DFT results

Within r²SCAN+rVV10, the etch step (*NH)2(*O)SiF + HF(g) + HF(g) → (*NH)(*O)SiF2···*NH2 + HF(g) (HF adding across the Si-N back bond, with a second HF as the proton's relay; NH in place of two of the site's O neighbours) on hydroxylated α-cristobalite SiO₂(101) surface with a single-silanol density of 4.9 OH/nm² (1.63 nm² cell) (remark: the saddle covers only a later part of the step) is found to have a Si-F distance at the transition state (a bond that the reaction forms) of 2.32 Å, a F-H distance at the transition state (a bond that the reaction forms) of 1.16 Å, a N-H distance at the transition state (a bond that the reaction forms) of 1.06 Å, a F-H distance at the transition state (a bond that the reaction breaks, shorter of two) of 1.12 Å, a F-H distance at the transition state (a bond that the reaction breaks, longer of two) of 1.64 Å and a lower bound on the transition state's imaginary frequency of 163 cm-1.